DFT results

hexagonal La$_{3}$BeTiTe$_{3}$S$_{4}$ (P6$_{3}$, hexagonal); r²SCAN; volume per atom: 25.9 Å³ per atom
Tl4Si2Te5Se (P21); r2SCAN+rVV10; volume per atom: 31.8 Å³ per atom
tetragonal TlIn$_{8}$Pb$_{2}$ (I4/mmm, tetragonal); r²SCAN; volume per atom: 27.7 Å³ per atom
trigonal Li$_{4}$Cu$_{3}$Ge$_{2}$C$_{6}$ (P$\bar{3}$m1, trigonal); r²SCAN; volume per atom: 13.1 Å³ per atom
tetragonal KCd$_{2}$AlTe$_{4}$ (I$\bar{4}$2m, tetragonal); r2SCAN+rVV10; volume per atom: 34.2 Å³ per atom
tetragonal DyLuNi$_{3}$P$_{3}$O (P4/nmm, tetragonal); r²SCAN; volume per atom: 13.9 Å³ per atom
orthorhombic CaCoO$_{3}$ (Pnma, orthorhombic); r²SCAN; volume per atom: 10.0 Å³ per atom
K3TaNb2(BO3)6 (P-1); r²SCAN; volume per atom: 12.5 Å³ per atom
rhombohedral Na$_{15}$Sc$_{2}$Se$_{3}$ (R$\bar{3}$m, rhombohedral); r²SCAN; volume per atom: 33.8 Å³ per atom
Sc2H2S (P63/mmc); r²SCAN; volume per atom: 12.6 Å³ per atom
FeAl3N4 (P63mc); r²SCAN; volume per atom: 10.7 Å³ per atom
Bi3SbAs2 (Cm); r²SCAN; volume per atom: 30.7 Å³ per atom
Mg13GeO12 (R-3m); GGA-PBEsol; volume per atom: 10.0 Å³ per atom
tetragonal Ca$_{2}$Pd$_{12}$Cd$_{2}$BN (P$\bar{4}$m2, tetragonal); r²SCAN; volume per atom: 15.4 Å³ per atom
tetragonal Zr$_{3}$Al$_{2}$ (P4$_{2}$/mnm, tetragonal); r²SCAN; volume per atom: 20.5 Å³ per atom
cubic KLa$_{3}$Lu$_{2}$Ti$_{2}$O$_{12}$ (Pn$\bar{3}$, cubic); PBE0; volume per atom: 13.4 Å³ per atom
monoclinic NbTe$_{2}$ (C2/m, monoclinic); r²SCAN; volume per atom: 27.5 Å³ per atom
tetragonal Al$_{2}$Te$_{5}$ (I4/m, tetragonal); r2SCAN+rVV10; volume per atom: 31.8 Å³ per atom
monoclinic Sc$_{9}$Ta$_{3}$Mo$_{8}$Ge$_{4}$Si$_{12}$ (Pm, monoclinic); r²SCAN; volume per atom: 16.2 Å³ per atom
rhombohedral ordered OsTe$_{0.75}$Se$_{1.25}$ (R3, rhombohedral); r2SCAN+rVV10; volume per atom: 19.3 Å³ per atom
ZnAl (P63/mmc); r²SCAN; volume per atom: 15.2 Å³ per atom
W2CuGaAl4 (P2221); r²SCAN; volume per atom: 14.4 Å³ per atom
orthorhombic GaSbO$_{4}$ (Cmmm, orthorhombic); HSE06; volume per atom: 10.8 Å³ per atom
trigonal Bi$_{2}$Mg$_{6}$Al$_{3}$SbTe$_{6}$ (P31m, trigonal); r2SCAN+rVV10; volume per atom: 32.5 Å³ per atom
zinc-blende Ge$_{0.5}$Si$_{0.5}$ (F$\bar{4}$3m, cubic); HSEsol; volume per atom: 21.0 Å³ per atom
triclinic CaCo$_{5}$O$_{10}$ (P1, triclinic); r2SCAN+U; volume per atom: 10.2 Å³ per atom
cubic ZrW$_{3}$O$_{8}$ (Pm$\bar{3}$m, cubic); r2SCAN+U; volume per atom: 10.4 Å³ per atom
cubic Hf$_{6}$Fe$_{23}$ (Fm$\bar{3}$m, cubic); r²SCAN; volume per atom: 13.6 Å³ per atom
orthorhombic MoTcAlB$_{2}$ (Cmcm, orthorhombic); r²SCAN; volume per atom: 10.7 Å³ per atom
cubic FrH (Pm$\bar{3}$m, cubic); r²SCAN; volume per atom: 30.6 Å³ per atom
tetragonal Sr$_{2}$LaY$_{2}$Se$_{4}$I$_{2}$ (I4mm, tetragonal); r2SCAN+rVV10; volume per atom: 30.6 Å³ per atom
Y3Mg3N5 (P63/mmc); HSE06; volume per atom: 13.6 Å³ per atom